zircon (ZrSiO4), +2% biaxial strain in the (110) plane, other dimensions held by HSE -> calculated bandgap 6.2 eV; vs observed: unstrained ZrSiO4 (body-centred tetragonal, I41/amd): band gap = 6.5 eV (approximate)